Calculated properties

Compound  Space group  System  Functional  Remark  Result
bare Mo(110) versus β-Si3N4(0001) with 6.0 OH and 6.0 NH per nm²  -  initial uptake of MoF6 with no inhibitor, precursor at 10 Pa  transition-state theory on r2SCAN+rVV10 (no better than guessing on published processes)  this method missed its lab check on sticking probabilities; first steps on ideal surfaces, not a film's selectivity; the slab has a lower form; this approach missed its lab check on selectivity; uptake on Mo(110) may be too high  log₁₀(r(Mo(110))/r(hydroxylated Si3N4)), T = 250 °C 7.3; log₁₀(r(Mo(110))/r(hydroxylated Si3N4)), T = 400 °C 6.5; log₁₀(r(Mo(110))/r(hydroxylated Si3N4)), T = 550 °C 5.9
Cu adatom on a freestanding 2H-WS2 monolayer  -  -  dielectric-dependent range-separated hybrid r2SCAN  such values missed their lab check  (0/+) charge transition level above the VBM 1.78 eV; (0/+) charge transition level below the CBM 1.15 eV; CTL (+1/0) w.r.t. vacuum -4.65 eV
splitting of surface-bound NH3 into surface-bound NH2 and one hydrogen adatom on iridium (111) precovered with methylcyclopentadienyl at an areal density of 1.2 nm⁻²  -  slab cell with a surface area of 1.61 nm²  rev-vdW-DF2  -  length of the breaking N-H bond in the transition state 1.65 Å; ν‡ (magnitude of the imaginary frequency, fixed slab) 804 1/cm; transition-state net Bader charge of the adsorbate -0.12 e; ΔZPE‡ (forward) -0.23 eV
the gas-phase reaction AlH(CH3)Br → Al(CH3) + HBr  -  -  transition-state theory on r2SCAN-D4//PBE0-D3(BJ) with Lindemann falloff  the same calculation in ωB97M-V missed its lab check on main-group rates; the saddle lies below the separated products  log10 of the first-order rate constant in s⁻¹ at 300 °C under 100 Pa of N2 -10.8
reaction CCN* → CN* + C* on Al-terminated θ-CuAl2(001)  -  -  RPBE//rev-vdW-DF2  the surface itself rearranges  forward barrier Ea,fwd, referenced to the adsorbed reactant 2.12 eV
an extra Cu atom in amorphous La2O3  -  charge +1, Fermi level at mid-gap, mean over cells' lowest sites  HSE06 on r2SCAN geometries  not checked against measurements; a learned potential made the glass; the glass settled further in some cells  solution energy relative to an isolated Cu atom -3.17 eV
gaseous AlH(OH2)  -  name: aquahydridoaluminium  ωB97X-D3(BJ)  a structure keeps a stray imaginary mode  Al partial atomic charge (Hirshfeld) 0.02 e; Hirshfeld charge on the terminal H atom bonded to the central Al -0.24 e; Hirshfeld charge on the aqua ligand 0.22 e
zb-GaN:Zn,Ta with Zn on 33.3% and Ta on 16.7% of cation sites  -  σ = 0, single SQS configuration, Ga24Zn16Ta8N48  r2SCAN+rVV10  -  CN_eff(N) 3.8; mean bond distance of N to its bonded neighbours 1.970 Å
the Cu vacancy on Al/Cu-terminated C2/m CuAl(20-1)  -  top atoms shifted to the lowest form found in the cut's own cell, cell with β = 125°  r2SCAN  not checked against measurements; a lower path may exist; this form of the face wouldn't be stable in equilibrium  effective attempt frequency ν* (Vineyard) for migration across [0-10] 94 THz; unstable-mode frequency at the saddle point, across [0-10] (magnitude) 3.2 THz
intermediate that forms as H2SO4 cleaves the Si–O bond of an aqueous Si(OSiH3)3-OH cluster representing SiO2  -  3 further explicit waters, etchant at 1 mol/L, its parts already together, associative path; at this point: adduct  ωB97M-V/SMD//B3LYP-D4  -  WBI of the Si–O bond to the leaving group 0.32; q_IAO(central Si) 1.88 e; q_IAO(leaving O) -0.69 e
(0001)-oriented WAl5 surface  P6_322  outer planes as cut: Al3/Al2W/Al3/Al2W at depths of 0.0/2.2/4.4/6.6 Å  RPBE//rev-vdW-DF2  not checked against measurements  WF 4.2 eV
4H-SiC(0001), with one H on each top Si atom  -  reaction Si-H* + HfCl4 → Si-HfCl3* + HCl (ligand exchange on a hydrogen-ended surface), 0.98 nm² cell  RPBE//r2SCAN+rVV10  not checked against measurements; on the hexagonally stacked one of this polytype's two terraces  reactant adsorption energy (negative if bound) 0.17 eV; overall reaction energy, from separated reactants to separated products 2.68 eV; reaction energy to the adsorbed product state, referenced to the separated reactants, before desorption 2.74 eV; product desorption energy -0.06 eV